Simulation summary

At the PET-OMat-S (machine-learned potential) level, CaZrPt2Sn (space group I-4m2) shows a compression modulus of 101 GPa.
At the r2SCAN+D3(BJ) level, Be6S5O (space group P31m, #157) ((0001)-plane biaxial strain: +0.8%) (remark: without LO-TO splitting) shows a maximum zone-center phonon frequency (no LO-TO splitting) of 678 cm-1.
At the r2SCAN+SOC level, Ga2PSb (space group R3m) (+2.4% uniaxial strain along [0001], other dimensions held) shows a near-Fermi-level density of states (DOS, window half-width ≈ 0.2 eV) of 0.019 states/eV per atom.
At the PBEsol level, Sr4As2BrI (space group R-3m, #166) shows a static dielectric constant ε0 of 12.6.
According to LDA, YScO4 (space group Cm, #8) (under 6 GPa) has a V/N of 10.8 Å³/atom.
According to r2SCAN, CuNb2O6 (space group P-1) (remark: not the ground state) has a maximum atom-resolved spin moment of 0.692 μB.
At the TM level, RbKAu2C4 (space group I4/mmm, #139) shows an E_form of 0.27 eV atom⁻¹.
At the r2SCAN level, platinum monoboride (space group I4/mmm, #139) shows a near-Fermi-level density of states (DOS, window half-width ≈ 0.2 eV) of 0.091 states/eV per atom, an unscreened plasma energy averaged over polarisation directions of 3.531 eV, a ħω_p,ab of 3.950 eV, a Drude plasma frequency for light polarized along c of 2.490 eV, a direction-averaged ρλ of 36.60 10⁻¹⁶ Ω m² and an in-plane ρλ product of 30.82 10⁻¹⁶ Ω m².